Cd2HgMgS4 (#121) by r2SCAN -> net moment 0.0 μB/atom
AgCuGa2O4 (#187) by derived from DFT (r²SCAN) -> band gap of the r2SCAN run from which G0W0 starts 0.59 eV
alpha-B2CuO6Sr2 by r²SCAN+U -> shear modulus 33 GPa, Young's modulus 88 GPa
CuAlTe2 (I-42d), (101) surface by r2SCAN -> surface energy 0.4 J/m2
BiP2S6Tl (#4) by r²SCAN+rVV10 -> bulk modulus 26 GPa
BeH3Li (#5) by the RPA on a reaction (on r²SCAN's orbitals, with some energies from r²SCAN) (remark: from its rivals) -> mean energy to give off all its H2 by the RPA 0.99 eV per molecule
PrMn2Si2C (P4/mmm) by r2SCAN (remark: 4f moments left out) -> largest atomic moment 2.42 μB, magnetisation 0.00 T, size of the spin polarisation at Fermi level 0.00 %, lead of parallel spins over the best other order -44 meV per magnetic atom
NbNi5 (F-43m) by r2SCAN -> shear modulus 112 GPa, Young's modulus 289 GPa
Na2O6Si2Zn (#43), (0 1 1) surface by r2SCAN -> surface energy 1.2 J/m2
As4CrFe3 (#6) by r2SCAN -> volume 15 Å³/atom
Ba2Se4Si (#11) by the RPA on formation and cohesion (on r²SCAN's orbitals) -> cohesive energy by the RPA 4.21 eV per atom, formation energy by the RPA -1.70 eV per atom
B2 titanium aluminide by r2SCAN -> energy of formation -0.3 eV/atom; vs expt.: TiAl (P4/mmm): formation enthalpy = -75 kJ/mol
MgZn3S4 (P-43m) by HSE06 -> volume 21 Å³/atom
Li2CdO2 (P-3m1) by r2SCAN -> density 5.21 g/cm³, energy above competing phases -1 meV/atom, cohesive energy 3.67 eV/atom
hafnium oxysulfide (#198) by the RPA on formation and cohesion (on r²SCAN's orbitals) -> cohesive energy by the RPA 6.62 eV per atom, formation energy by the RPA -2.77 eV per atom
N4Ti3W (#221) by r2SCAN -> net moment 0.0 μB/atom
Hf4Ni3P8 (P-4m2) by r2SCAN -> density 8.53 g/cm³, energy above competing phases 34 meV/atom, cohesive energy 5.40 eV/atom, states at Fermi level 0.28 per eV per atom
α-BaCu4S3, (1 0 1) surface by r2SCAN -> surface energy 0.5 J/m2
TiPdGe (P-62m) by r2SCAN -> shear modulus 65.9 GPa, Young's modulus 174 GPa
SiTe (R-3m) by r²SCAN+rVV10 -> density 5.00 g/cm³, energy above competing phases 135 meV/atom, cohesive energy 3.61 eV/atom, states at Fermi level 0.07 per eV per atom
GeSc4Te2 (#122) by r2SCAN (remark: the magnetic order is undecided) -> net moment 0.0 μB/atom
In2Te8Zn5 (#119), (2 1 1) surface by r²SCAN+rVV10 (remark: perhaps lowered by a distortion) -> surface energy 0.5 J/m2
IrO5V (#62) by r²SCAN+U -> largest atomic moment 0.37 μB, magnetisation 0.00 T, size of the spin polarisation at Fermi level 0.00 %, lead of parallel spins over the best other order -13 meV per magnetic atom
Ag3F6Ni (#14), (0 1 1) surface by r2SCAN (remark: perhaps lowered by a distortion) -> surface energy 0.5 J/m2